DFT (r2SCAN) run on largely disordered Ti3Cd in contact with a-HfO2, with 7 O/nm² at the interface (remark: a learned potential made the glass; this method failed its lab check) finished: metal gate effective work function = 3.635 eV